Computed values

- Ca<sub>3</sub>Sc<sub>2</sub>S<sub>5</sub> [R-3m, no. 166]: r²SCAN E<sub>form</sub> -2.28 eV/atom
- MoOsB<sub>4</sub> [P-6m2, no. 187]: r²SCAN E<sub>form</sub> -0.31 eV/atom
- Sr2GeMoO6 [P4/mmm]: r2SCAN+rVV10 magnetic moment per atom 0.00 μ_B/atom
- Cd<sub>2</sub>SbAs [Pca2<sub>1</sub>, no. 29], temperature: 600, bands: hse06, carriers: holes, doping: 19: r2SCAN's bands fitted to HSE06's (with spin-orbit coupling) HSE06+SOC band gap of the bands used 0.39 eV
- Hf<sub>2</sub>N<sub>2</sub>Te [P-3m1, no. 164]: r²SCAN calculated energy band gap 0.00 eV
- MgTa<sub>2</sub>N<sub>3</sub> [P6<sub>3</sub>/mcm, no. 193], gap: HSE06, wavelength: 248, period: 100, width: 30, height: 150: an index that was given by hand (remark: with an index that was given by hand) ER of the wire-grid polarizer (WGP) at 248 nm 47.1 dB, WGP transmittance at 248 nm 42 %, refractive index n of the film at 248 nm 2.66, imaginary part of the film's refractive index at 248 nm 1.58
- CaSc<sub>2</sub>Hf<sub>3</sub>Co<sub>4</sub>Bi<sub>4</sub>Te<sub>2</sub> [P3m1, no. 156]: r²SCAN K<sub>0</sub> 88 GPa
- GeSiBr [P6<sub>3</sub>/mmc, no. 194]: HSE06 calculated energy band gap 1.38 eV